DFT results

[r2SCAN + Boltzmann transport] Al3Ru2 (No. 139) (remark: this method missed its lab check): electron mean free path λ along a at 295 K, from the ρλ product and the phonon-limited resistivity = 22.0 nm, λc at 295 K, electron mean free path from (ρλ)_c/ρph,c = 15.1 nm, current-weighted electron mean free path along the a axis at 295 K = 26.9 nm, electron mean free path along [001], weighted by contribution to the current, at 295 K = 15.3 nm
[HSE06+D3(BJ)] O-centered Hf₂O dangling bond near the monolayer WSe2–amorphous HfO2 interface after H addition, 1.4 Å into the amorphous HfO2 from interface 2 (remark: one site in one model; a lower structure may be missing; not checked against measurements): passivation reaction energy (negative if exothermic) exchanging atoms with H2 molecules (Fermi level at mid-gap of monolayer WSe2) = -0.65 eV
[r2SCAN ΔSCF on r2SCAN+rVV10 geometries] Si(111) with OH chemisorbed on all top-layer Si atoms, one per atom, surface O atom (bonded to Si, and to Hf of the adsorbate; 0.1 Å below the adsorbate-free surface's top heavy atom) beside the adsorbed product of the step O-H* + HfCl4 → O-HfCl3* + HCl, coverage 0.87 per nm² (remark: its lab check passed, but had no case like this; an idealized termination; the product may have lower forms): O 1s binding energy (referenced to the vacuum level of the adsorbate-free surface, calibrated to one measured line) = 534.92 eV
[TASK] regular O atom (as a self-trapping site) near the interface of SiO2 on Si3N4, 1.7 Å into the amorphous SiO2 from interface 2, at a site bonded to 2 Si (remark: one site in one model; shallow levels aren't counted): equilibrium charge state over the entire bandgap of amorphous Si3N4 = 0.00 e
[hybrid DFT (HSE06)] 4H-SiC (P63mc), Fe on Si's site, 4H polytype, charge +2, spin 1, on the hexagonal site of Si, about C3v symmetry (remark: may be spin-contaminated): combined contribution of all carbon atoms to the net spin magnetisation = -0.97 electrons, combined contribution of all iron atoms to the net spin magnetisation = 2.83 electrons, combined contribution of all silicon atoms to the net spin magnetisation = 0.14 electrons
[a collision-limit estimate on CCSD(T)//PBE0-D3(BJ)] gas-phase reaction AlMe2(SiH3) → AlMe2 + SiH3 (remark: not checked against measurements): upper limit of log10 k∞ (k∞ in s⁻¹) at 200 °C = -15.6, upper limit of log10 k∞ (k∞ in s⁻¹) at 300 °C = -10.0, upper limit of log10 k∞ (k∞ in s⁻¹) at 400 °C = -6.0
[rev-vdW-DF2//r2SCAN+rVV10] NH3 adsorbed on graphite(0001), coverage 0.77 per nm², intact: E_slab+ads − E_slab − E_ads,free = -0.13 eV
[optB88-vdW//rev-vdW-DF2] Al(N(CH3)2)2(acac) adsorbed on Al-terminated θ-CuAl2(001), acac: acetylacetonate (remark: the same calculation in rev-vdW-DF2 missed its lab check): chemisorption or physisorption energy (negative if bound) = -2.92 eV, E_form (ref. Al(s), CH4(g), H2O(g), NH3(g), H2(g)) = 3.40 eV
[transition-state theory with Eckart tunneling on PBE0-D3(BJ)//ωB97X-D3(BJ)] the gas-phase ligand exchange Ir(acac)(CO)2 + SiH2I2 → IrI(CO)2 + SiH2IOC(CH3)(CHC(CH3)(O)), acac: acetylacetonate (remark: not checked against measurements): log₁₀ of the second-order rate constant (cm³ molecule⁻¹ s⁻¹) in the infinite-pressure limit at 100 °C = -25.4, log₁₀ of the second-order rate constant (cm³ molecule⁻¹ s⁻¹) in the infinite-pressure limit at 200 °C = -23.4, log₁₀ of the second-order rate constant (cm³ molecule⁻¹ s⁻¹) in the infinite-pressure limit at 300 °C = -22.0, log₁₀ of the second-order rate constant (cm³ molecule⁻¹ s⁻¹) in the infinite-pressure limit at 400 °C = -21.1
[harmonic transition-state theory on RPBE//rev-vdW-DF2] loss of a C atom from CCHCHCC* to the Mo(111) surface, leaving CHCHCC* + C* (remark: a much lower path may exist): log10 of the rate constant of the forward reaction in s⁻¹ at 200 °C = 0.3, log10 of the rate constant of the forward reaction in s⁻¹ at 300 °C = 2.6, log10 of the rate constant of the forward reaction in s⁻¹ at 400 °C = 4.2, 300 °C reverse rate constant per site at unit coverages, log10(k/s⁻¹) = 2.7
[HSE06 on r2SCAN geometries] amorphous oxide with a metal composition of In:Ga:Zn = 1:1:2, In atom (bonded to 5 O; to 6 O without the defect; 3.89 Å from the defect) at an O vacancy (charge +2; the missing O was bonded to 2 In and 1 Ga; nearest metals In at 2.2 Å, Ga at 2.5 Å, In at 2.5 Å, Zn at 3.4 Å and In at 3.9 Å) (remark: such values missed their lab check, which had only other elements; a learned potential made the glass; includes a lasting rearrangement of the glass): ¹¹⁵In NMR quadrupolar coupling parameter C_Q = 113 MHz
[HSE06 on r2SCAN geometries] InGaZnO4 (amorphous), O atom (bonded to 3 In and 1 Ga; 3.72 Å from the defect) at interstitial H (charge -1; as a hydroxyl; nearest metals In at 2.4 Å, Zn at 2.5 Å, Ga at 2.6 Å, Zn at 2.9 Å and In at 3.0 Å) (remark: such values missed their lab check; a learned potential made the glass; the structure isn't a minimum in HSE06; it may ionize in a larger cell; metals trap two of the electrons, and in HSE06 such forms are almost never as stable as charge +1): nuclear quadrupole coupling constant C_Q of ¹⁷O = -4.35 MHz
[optB88-vdW//rev-vdW-DF2] reaction Co(NO)* → Co* + NO* on Si-terminated CoSi2(111) precovered with 2.7 Co per nm², 1.12 nm² cell (remark: the same calculation in rev-vdW-DF2 missed its lab check on clean surfaces' barriers; the program warned about an electronic state): Ea from the adsorbed reactant = 1.46 eV, reverse Ea relative to isolated adsorbed products = 1.55 eV, coverage-induced shift of the transition-state energy from its clean-surface value, both relative to the gas phase = 0.25 eV
[ωB97M-V//r2SCAN+rVV10] a-SiO2 slab with 4.1 surface OH per nm², reaction [C6H4N3]* + Ru(tmm)(CO)3 → [C6H4N3]Ru(tmm)(CO)2* + CO (Ru(tmm)(CO)3 = tricarbonyl(trimethylenemethane)ruthenium) at a full inhibitor layer of benzotriazole (bound by benzotriazole + OH* → C6H4N3* + H2O; 2.1 per nm²), 1.45 nm² cell (remark: not checked against measurements; from a constrained structure, not a true saddle; one patch of a glass that a learned potential made; the slab has a lower form; the true top may be higher): transition-state level, with the zero of energy at the separated reactants = 0.23 eV, activation energy from the adsorbed state = 1.10 eV
[r2SCAN+rVV10//rev-vdW-DF2] CNC(CH3)NC(ads) → CH3CNC(ads) + CN(ads) on Ru(10-15) (remark: not checked against measurements): reaction energy with each species adsorbed separately = -0.68 eV
[HSE06 ΔSCF on r2SCAN+rVV10 geometries] hydroxylated monoclinic HfO2(-111), with 2.3 terminal OH and 2.3 bridging OH per nm², C atom (bonded to N and 2 C; C-N 1.36 Å, C-C 1.40 to 1.41 Å) of intact adsorbed benzotriazole, coverage 0.76 per nm² (remark: not checked against measurements): core-level C 1s binding-energy shift (relative to C bonded to N and 2 C in gaseous benzotriazole, 1.38, 1.40 and 1.41 Å from its heavy neighbours) = -0.19 eV